{"compound": "amorphous InGaZnO4 with 6.9 OH per nm²", "system": "surface Ga atom (bonded to 4 O; 2.1 Å below the adsorbate-free surface's top heavy atom) beside reacted GaMe3 (split into C2H6Ga (on O) and CH3 (on Ga)), coverage 0.86 per nm²", "method": "r2SCAN+rVV10", "remark": "one small patch, and a learned potential made the glass; the surface is metastable, as it has a lower form; other products may be lower", "shortest Ga-O bond distance [Å]": 1.85, "max. Ga-O bond distance [Å]": 1.91}